Within HSE, Zn7SeS5Te in #8 is found to have a mean Se–neighbor distance (4 nearest neighbors) of 2.463 Å and a mean S–neighbor distance (4 nearest neighbors) of 2.366 Å.
Within HSE, Cu2MgSiSeSTe2 in Cm is found to have a mean Se–neighbor distance (4 nearest neighbors) of 2.487 Å and a mean S–neighbor distance (4 nearest neighbors) of 2.337 Å.
Cu3AsSe2S2 in #35 was studied in r²SCAN, where its mean Se–neighbor distance (4 nearest neighbors) equals 2.407 Å.
Within HSE, LiGaSeS in I212121 is found to have a mean Se–neighbor distance (4 nearest neighbors) of 2.468 Å.